Ac2CoMnO6 (C2/m)
functional: r2SCAN+U
spin-spiral energy gain over the lowest collinear state: 0.0 meV per magnetic atom
twist rate of the spin spiral: 0 ° per nm
spin-spiral turn angle between the closest neighbors that turn, measured from collinear alignment: 0.00 °
portion of the energy cost of twisting the magnetic order offset by frustrated couplings: 25 %